formula, system, functional, mean bond length from Ba to the ligand's alcohol OH [Å], mean bond length from Ba to the ligand's carboxyl O [Å], mean bond length from Ba to water [Å], number of hydrogen bonds donated to the outer waters, number of hydrogen bonds accepted from the outer waters
[Ba(C4H4O6)(H2O)7]⁰(aq), "bicapped square antiprismatic, singlet, ligand bound by 2 alcohol OH and 1 carboxyl O, protonated at coordinated alcohol O ×2; ligand, in any protonation state: L-tartrate", B3LYP-D4/C-PCM with 12 explicit outer waters, 2.853, 2.978, 2.958, 13, 11